Within ωB97M-V/SMD//B3LYP-D4 with 12 explicit outer waters, [TaO(C2HO4)(C2O4)(H2O)2] = [Ta(C2O4)2(OH)2(H2O)]⁻ + H⁺ in aqueous solution (ligand, in any protonation state: oxalate) (remark: this method missed its lab check; the method's mean absolute error on like measurements is 1.6 log units) is found to have an acid dissociation constant (pKa) at 25 °C of -0.8 and a ΔrG° at 25 °C of -4.3 kJ/mol.
Within ωB97M-V//ωB97X-D3(BJ), gaseous CoCp(SMe2) (name: (cyclopentadienyl)(dimethyl sulfide)cobalt) (remark: not checked against measurements) is found to have an ionisation energy (vertical) of 5.93 eV and an adiabatic IP of 5.86 eV.
Within LAK on r2SCAN geometries, an In atom (bonded to 5 O; 3.03 Å from the defect) at an O vacancy holding two H (charge +2; as one H on metal and a hydroxyl; the missing O was bonded to 3 In; nearest metals In at 1.9 Å, In at 2.3 Å, In at 2.7 Å, Zn at 3.3 Å and Zn at 3.4 Å) in amorphous In-Zn oxide (In:Zn = 1:1) (remark: such values missed their lab check, which had only other elements; a learned potential made the glass; includes a lasting rearrangement of the glass) is found to have a quadrupole coupling constant C_Q of ¹¹⁵In of -347 MHz.
Within r2SCAN+rVV10//rev-vdW-DF2, the loss of one H atom from adsorbed (CH3)3CNH2 to the Mo(110) surface, leaving CH3C(CH2)(CH3)NH2* and H*, at a fluorine precoverage of 10.7 atoms per nm² (supercell area of 1.12 nm²) (remark: the same calculation in rev-vdW-DF2 missed its lab check on clean surfaces' barriers; the layer has a lower arrangement that the search missed; the layer rearranges into a higher form than its reference, and a lower one may exist; any barrier to entering the layer is left out) is found to have a transition-state level on the energy profile, with the gas-phase reactant as zero of -0.80 eV.